TaNb₃C₄ in C2/m, #12, under 3 GPa pressure | r²SCAN | volume: 11 Å³/atom
CdSnO₂ in P4mm, #99 | r2SCAN+D3(BJ) | volume: 17 Å³/atom
Pd₂InAl₃ in Fmm2, #42, +2% (100) biaxial strain | MACE-MPA-0 (machine-learned potential) | volume: 18 Å³/atom
Pb₂AlNbO₆ in P4/mmm, #123, +2% (100) biaxial strain | PBE | volume: 13 Å³/atom
TaCoAl in Cmmm, at 1.5 GPa | EAM (force field) (remark: doubtful: it relaxed to a cell whose proportions differ from the given one's by over 8%) | volume: 15 Å³/atom
Heusler TiNi₂In | rev-vdW-DF2 | volume: 14 Å³/atom
In₃PAsSb in P3m1, #156 | SevenNet-l3i5 (machine-learned potential) | volume: 31 Å³/atom
InGa₃O₆ in Cm, #8 | LDA | volume: 11 Å³/atom
YGdO₃ in P3m1, #156 | PET-OMat-S+D3(BJ) (machine-learned potential) | volume: 14 Å³/atom
FeCo₃ in P6̄m2, #187 | MEAM (force field) | volume: 11 Å³/atom
LiHSbNbO6 in R3 | SevenNet-l3i5+D3(BJ) (machine-learned potential) | volume: 10 Å³/atom
Ca₂TiSnO₆ in P4/mmm, #123 | r²SCAN | volume: 12 Å³/atom